Computed values

Formula; Space group; Case; Functional; Remark; Result; experimental value
MgSn5O6; Pm; at 2.5 GPa; PBE+D3(BJ); -; hole mass (harmonic mean over directions) 0.809 m_e; -
layered LiNiO2; R-3m; -1.5% biaxial strain in the (0001) plane; PW91; doubtful: the average over energy may be far from the value at the Fermi level itself, and can even change the other way; density of states within about 0.2 eV of the Fermi level 0.601 states/eV per atom; -
TiPtSi; Pnma, #62; +0.8% (001) biaxial strain; PET-OMAD-S (machine-learned potential); -; "energy relative to the unstrained cell 1.813 meV/atom; mean in-plane stress, positive in tension 2.447 GPa"; -
LiSrN; P4_2/mmc, #131; -; DFT-HSE06; -; calculated band gap 1.16 eV; -
Mn2FeTe3; R-3c, #167; -; PET-OMat-S (machine-learned potential); -; volume 21.6 Å³/atom; -
SiO2; P6_222, #180; -; MACE-MPA-0 (machine-learned potential); -; lowest optical phonon at the zone centre (negative if imaginary) -54.04 cm⁻¹; -
NiCu2; I4/mmm; -; DFT (LDA); -; formation energy 0.02 eV/atom; -
rock-salt SnSe; Fm-3m; -; PW91; -; formation energy -0.44 eV/atom; SnSe (Pnma): formation enthalpy = -91 kJ/mol